Simulation summary

We ran PET-OMat-S (machine-learned potential) on Ir$_5$Nb$_3$ (space group Amm2) and found that its arithmetic mean of the Voigt and Reuss shear moduli is 116.0 GPa, its VRH-averaged elastic modulus E is 302.7 GPa, its maximum zone-centre phonon frequency ω$_{max}$ of the modelled cell is 258.7 cm⁻¹, its Poisson's ratio (Hill) is 0.305, its polycrystalline P-wave velocity is 5.021 km/s and its isotropic aggregate V$_S$ is 2.660 km/s.
When the (11-20) surface plane of Ag$_5$Cu$_3$ (space group R3m) (4.2 Å thin film) is calculated with r²SCAN, the average nearest-neighbor distance is 2.602 Å, the film thickness measured between the outermost atomic centers is 2.851 Å and the shortest interatomic distance d$_{min}$ is 2.313 Å.
When ordered Cd$_{0.5}$Hg$_{0.5}$Te$_{0.5}$S$_{0.5}$ (space group Cc) is calculated with r²SCAN, the volume per atom is 30.3 A^3/atom.
When a neutral C vacancy defect (VC) (site 2 of 2) in ordered Ta$_{0.5}$Nb$_{0.5}$C (space group R3m) (28-site supercell, all Δμ = 0 relative to the elemental phases) is calculated with PBEsol, the energy of formation is 2.18 eV.
We ran r2SCAN+rVV10 on the (110) surface of TiNb2Cu (space group P4mm) (6.9 Å film) and found that its density of states within about 0.2 eV of the Fermi energy is 0.984 states/eV per atom.
When the (10-10) surface of In2Sn7 (space group P-31m) (19.7 Å film) is calculated with BEEF-vdW (remark: doubtful: it includes the strain energy of another functional's geometry), the specific surface energy is 0.41 J/m².
When a neutral Fe-on-Co antisite in FeCo2S4 (space group I41/amd) (28-atom cell, from the pure elements) is calculated with PET-OMat-S (machine-learned potential), the energy of formation is 0.15 eV.
We ran PBEsol on a (001) thin film of Rh (thickness: approx. 9 Å) and found that its density of states within about 0.2 eV of the Fermi energy is 1.523 states/eV per atom.